Na4Eu2SnP4 (Cc, no. 9); PBE+U; unit-cell parameter a: 9.554 Å; b lattice parameter: 16.57 Å; c-axis length: 7.322 Å; conventional-cell β: 91.60 deg
Cs2O (Pnnm); r2SCAN (remark: doubtful); unit-cell parameter a: 6.406 Å; c-axis length: 4.284 Å